Calculated properties

DFT-r2SCAN predicts that tetragonal CaY₃Pd₄ (P4/mmm) has an interband contribution to ε2 at 0.5 eV of 19, an interband contribution to ε2 at 0.75 eV of 6.9, an interband contribution to ε2 at 1 eV of 10, an interband contribution to ε2 at 1.25 eV of 16, an interband contribution to ε2 at 1.5 eV of 15 and an interband contribution to ε2 at 2 eV of 7.5. DFT-r2SCAN predicts that rhombohedral K₆InSn₂ (R3̄m) has an interband contribution to ε2 at 0.5 eV of 5.5, an interband contribution to ε2 at 0.75 eV of 11, an interband contribution to ε2 at 1 eV of 7.6, an interband contribution to ε2 at 1.25 eV of 6.4, an interband contribution to ε2 at 1.5 eV of 21 and an interband contribution to ε2 at 2 eV of 6.6. DFT-r2SCAN predicts that tetragonal Sr₅Pt₂Ag (I4/mcm) has an interband contribution to ε2 at 3 eV of 5.0 and an interband contribution to ε2 at 5 eV of 3.4. DFT-r2SCAN predicts that monoclinic Sc₆P₅ (C2/m) has an interband contribution to ε2 at 3 eV of 11 and an interband contribution to ε2 at 5 eV of 8.1. DFT-r2SCAN predicts that Ca2Ag2In (C2/c) has an interband contribution to ε2 at 0.5 eV of 69, an interband contribution to ε2 at 0.75 eV of 54, an interband contribution to ε2 at 1 eV of 40, an interband contribution to ε2 at 1.25 eV of 29, an interband contribution to ε2 at 1.5 eV of 22 and an interband contribution to ε2 at 2 eV of 11. DFT-r2SCAN gives tetragonal BaY₂Ag₃ (P4/mmm) an interband contribution to ε2 at 3 eV of 8.6 and an interband contribution to ε2 at 5 eV of 4.1. DFT-r2SCAN predicts that orthorhombic LaScNi₂Si₄ (Amm2) has an interband contribution to ε2 at 0.5 eV of 46, an interband contribution to ε2 at 0.75 eV of 25, an interband contribution to ε2 at 1 eV of 19, an interband contribution to ε2 at 1.25 eV of 20, an interband contribution to ε2 at 1.5 eV of 18 and an interband contribution to ε2 at 2 eV of 19. DFT-r2SCAN gives Sr3Pd3Al8 (Immm) an interband contribution to ε2 at 0.5 eV of 29, an interband contribution to ε2 at 0.75 eV of 38, an interband contribution to ε2 at 1 eV of 31, an interband contribution to ε2 at 1.25 eV of 28, an interband contribution to ε2 at 1.5 eV of 28 and an interband contribution to ε2 at 2 eV of 19. DFT-r2SCAN gives tetragonal Sr₂Pd₃Al₄Ge (P4̄m2) an interband contribution to ε2 at 0.5 eV of 72, an interband contribution to ε2 at 0.75 eV of 40, an interband contribution to ε2 at 1 eV of 37, an interband contribution to ε2 at 1.25 eV of 30, an interband contribution to ε2 at 1.5 eV of 22 and an interband contribution to ε2 at 2 eV of 17. DFT-r2SCAN predicts that orthorhombic V₄Mn₃Ga (Pmmm) has an interband contribution to ε2 at 3 eV of 21 and an interband contribution to ε2 at 5 eV of 8.7. DFT-r2SCAN predicts that cubic Ba₃Ir₄Sn₄ (I4̄3m) has an interband contribution to ε2 at 3 eV of 14 and an interband contribution to ε2 at 5 eV of 6.1. DFT-r2SCAN predicts that Sr3In8Ga3 (Immm) has an interband contribution to ε2 at 3 eV of 13 and an interband contribution to ε2 at 5 eV of 3.4.